Simulation summary

Formula	Symmetry	Case	Method	Remark	Result
NbYO₄	Cmmm	-	mBJ	-	mh* (harmonic average over directions) 2.748 mₑ
ordered Sn₀.₇₅Ge₀.₂₅S₂	-	2D slab, uniaxial strain of +3% parallel to the shortest primitive vector	GGA-PBE	doubtful	mh* (harmonic average over directions) 0.786 mₑ
Hf₂SnBaO₆	Pmm2	+0.8% (001) biaxial strain	r²SCAN	doubtful	mh* (harmonic average over directions) 2.063 mₑ
LaHO₂	P2₁/m	-4.5% (001) biaxial strain	r²SCAN	-	mh* (harmonic average over directions) 3.168 mₑ; energy difference ΔE with respect to the unstrained lattice 28.85 meV/atom; average in-plane stress (σxx + σyy)/2 (tensile > 0) -7.769 GPa
Al₂BiScO₆	R3	-	GGA-PBE	-	mh* (harmonic average over directions) 1.666 mₑ
W2Mo2S7Se	Pm	-3% uniaxial strain along [010], other dimensions held	GFN1-xTB (tight binding)	-	mh* (harmonic average over directions) 0.961 mₑ; energy difference ΔE with respect to the unstrained lattice 9.457 meV/atom; axial stress under uniaxial loading (tensile positive) -5.997 GPa
W₄S₃Se₄Te	Cm	uniaxially strained by +1.6% along [010]	GFN1-xTB (tight binding)	doubtful: it relaxed to a cell whose proportions differ from the given one's by over 8%	mh* (harmonic average over directions) 0.709 mₑ; energy difference ΔE with respect to the unstrained lattice 2.643 meV/atom; axial stress under uniaxial loading (tensile positive) 2.839 GPa
AlGaInP₃	P3m1	-	LAK	-	mh* (harmonic average over directions) 0.329 mₑ
MgCdGe2O4	Pm	on the lattice of MgCdSn2O4	r²SCAN	-	mh* (harmonic average over directions) 1.085 mₑ
NaSbF₆	Fm-3m	uniaxially strained by -0.8% along [110]	GGA-PBE	doubtful	mh* (harmonic average over directions) 5.271 mₑ
ZrSnBa₂O₆	P4/mmm	-	GGA-PBE	doubtful	mh* (harmonic average over directions) 1.152 mₑ
RbCuMnS2	I-4m2	+1% biaxial strain in the (100) plane, other dimensions held	GGA-PBEsol	-	mh* (harmonic average over directions) 1.083 mₑ; max. atomic spin moment ms 3.631 μ_B; energy difference ΔE with respect to the unstrained lattice 1.013 meV/atom; average in-plane stress (σxx + σyy)/2 (tensile > 0) 0.923 GPa
MgO	-	uniaxially strained by -1.5% along [111]	PBEsol+D3(BJ)	-	mh* (harmonic average over directions) 0.853 mₑ; energy difference ΔE with respect to the unstrained lattice 2.297 meV/atom; axial stress under uniaxial loading (tensile positive) -5.072 GPa
ordered MoS₀.₂₅Se₁.₇₅	Pm	-1.5% (001) biaxial strain	GFN1-xTB (tight binding)	doubtful: it relaxed to a cell whose proportions differ from the given one's by over 8%	mh* (harmonic average over directions) 1.331 mₑ; energy difference ΔE with respect to the unstrained lattice 4.445 meV/atom; average in-plane stress (σxx + σyy)/2 (tensile > 0) -2.451 GPa
β-Si₃N₄	-	uniaxially strained by +1.2% along [1-100]	r²SCAN	-	mh* (harmonic average over directions) 1.028 mₑ; energy difference ΔE with respect to the unstrained lattice 1.586 meV/atom; axial stress under uniaxial loading (tensile positive) 4.189 GPa
Bi3AsO7	P-1	-0.5% biaxial strain in the (001) plane	GGA-PBE	-	mh* (harmonic average over directions) 1.851 mₑ; energy difference ΔE with respect to the unstrained lattice 0.457 meV/atom; average in-plane stress (σxx + σyy)/2 (tensile > 0) -0.699 GPa